Q: What does transition-state theory on PBE0-D3(BJ) give for the gas-phase reaction AlH2(NiPr2) → AlH3 + iPrN=CMe2 (remark: not checked against measurements; the saddle lies below the separated products)?
A: The log10 of the high-pressure rate constant in s⁻¹ (200 °C) is -0.1, the log10 of the high-pressure rate constant in s⁻¹ (300 °C) is 2.2 and the log10 of the high-pressure rate constant in s⁻¹ (400 °C) is 3.9.

Q: What does DFT-r2SCAN give for Pt at the Ga position in GaN (gallium nitride) (overall spin moment 3 μB when the defect charge is 0, 2 μB when it is -1) (remark: such values missed their lab check)?
A: The relaxation energy (charge 0, from the geometry of charge -1) is 0.65 eV, the Huang Rhys factor (charge 0, from the geometry of charge -1) is 37, the effective phonon energy (charge 0, along the 0/-1 configuration coordinate) is 14 meV, the relaxation energy (charge -1, from the geometry of charge 0) is 0.53 eV, the Huang Rhys factor (charge -1, from the geometry of charge 0) is 26 and the effective phonon energy (charge -1, along the 0/-1 configuration coordinate) is 16 meV.

Q: What does DFT (LDA) give for Hf0.5Zr0.5O2 (polar orthorhombic Pca2₁) doped with Ga on 6.25% of the cation sublattice and charge-balanced by vacancies on 1.56% of O sites ((001)-oriented film at +1% biaxial strain, single Hf15Zr15Ga2O63 special quasirandom structure) (remark: not checked against measurements)?
A: The mean static permittivity (at fixed strain) is 25.3, the static permittivity normal to the film (at fixed strain) is 28.2, the mean optical permittivity is 5.26, the static permittivity along the long axis a (at fixed strain) is 21.0, the static permittivity along b (at fixed strain) is 26.8 and the static permittivity along the polar axis c (at fixed strain) is 28.2.

Task: estimate the RPBE result for the Σ83 coincidence site lattice (735)[11-2] symmetric tilt boundary in fcc Au (remark: not checked against measurements).
Answer: work of separation 0.93 J/m²

Task: estimate the r2SCAN ΔSCF on r2SCAN+rVV10 geometries result for an F atom (bonded to C; F-C 1.37 Å; one of 4 alike) of intact adsorbed hexafluorobutadiene on clean CoSi2(111) with the surface stacking sequence Si/Co/Si (0.91 nm⁻² coverage) (remark: not checked against measurements; at best metastable, as a reacted form is lower).
Answer: core-level F 1s binding-energy shift (relative to F bonded to C in gaseous C4F6, 1.31 Å from its heavy neighbour, after adding the adsorbate-free surface's work function) -3.61 eV, initial-state part of the F 1s shift (relative to F bonded to C in gaseous C4F6, 1.31 Å from its heavy neighbour, after adding the adsorbate-free surface's work function) -1.22 eV and final-state (screening) part of the F 1s shift (relative to F bonded to C in gaseous C4F6, 1.31 Å from its heavy neighbour, after adding the adsorbate-free surface's work function) -2.39 eV

Task: estimate the r2SCAN+rVV10 result for F-covered Al(110) at a coverage of 4.4 F atoms/nm², starting from the clean surface (surface area of 0.90 nm² per cell) (remark: a rebuilt layer, which a real surface needn't reach).
Answer: mean Bader charge (added F bonded to 2 Al, with at least one of those over 0.6 Å above it) -0.96 e and mean F-Al bond length (added F bonded to 2 Al, with at least one of those over 0.6 Å above it) 1.806 Å

Q: What does ωB97M-V/SMD//B3LYP-D4 give for the Si–N bond-breaking step in wet etching of silicon nitride by aqueous F⁻ (Si(NH2)-NH at one corner of a Si4(NH)6 cage cluster, H at the others) (extra explicit waters: 3, etchant: 1 M, mechanism: associative) (remark: this method missed its lab check)?
A: The electronic energy of the third transition state relative to the separated reactants (Si-N breaks) is -28.4 kJ/mol and the electronic energy of the product complex relative to the separated reactants is -78.8 kJ/mol.

Task: estimate the RPBE//rev-vdW-DF2 result for AlBrI3 on the mixed aluminum/scandium-terminated Al3Sc (111) surface (remark: the same calculation in rev-vdW-DF2 missed its lab check; some starts fell apart, so it may be short-lived).
Answer: formation energy (against Al(s), HBr(g), HI(g) and H2(g)) -4.71 eV

Q: What does harmonic transition-state theory on rev-vdW-DF2 give for the conversion of RuO(Me-amd) adsorbed on Ru(0001) into surface-bound Ru(Me-amd) and one oxygen adatom (Me-amd: N,N'-dimethylacetamidinate) (remark: this method missed its lab check on barriers)?
A: The log10 of the forward rate constant in s⁻¹ (200 °C) is 7.4, the log10 of the forward rate constant in s⁻¹ (300 °C) is 8.3, the log10 of the forward rate constant in s⁻¹ (400 °C) is 9.0 and the log10 of the backward rate constant in s⁻¹ (300 °C, per site at unit coverages) is 6.6.

Q: What does r2SCAN on r2SCAN+rVV10 geometries give for a freestanding nanosheet of polar Pmn2_1-phase HfO2 with (011) faces and 5 cation layers (planes indexed in a 3.4 Å × 5.1 Å × 3.8 Å cell, F⁻ adsorbates (positive face) and O-site F (negative face), each at a coverage of 1 per 43 Å² cell) (remark: not checked against measurements; it may have no barrier to the lower form; only metastable)?
A: The vacuum level at the polarization's positive face minus that at its negative face is 0.42 eV.

Q: What does optB88-vdW//rev-vdW-DF2 give for adsorbed Ta(HF)NF4 on ε-TaN(10-11) (N termination) (remark: the same calculation in rev-vdW-DF2 missed its lab check; some starts fell apart, so it may be short-lived)?
A: The formation energy (against Ta(s), HF(g), NH3(g) and H2(g)) is -8.55 eV.

Task: estimate the DFT-HSE06 result for the O-site F dopant in amorphous InGaZnO (In/Ga/Zn = 1/3/2) (EF at the CBM, chemical potentials referenced to ½F2 and ½O2) (remark: a learned potential made the glass; not checked against measurements).
Answer: standard deviation over sites of the formation energy (charge +1) 0.46 eV